Calculated properties

With r2SCAN+rVV10, we obtain for MoO2Cl2 adsorbed on a full inhibitor layer of chlorotrimethylsilane (bound by SiMe3Cl → SiC3H9* + Cl*; 2.0 per nm²), less one molecule per cell, on clean Mo(110) (1.54 nm² supercell) a minimum O(molecule)–Mo(surface) distance of 2.09 Å, a minimum distance between molybdenum atoms of the molecule and surface molybdenum atoms of 2.47 Å, a height of the precursor's Mo relative to the undisturbed layer's topmost non-H atom of -1.5 Å and a net Bader charge of the adsorbed molecule of -2.54 e.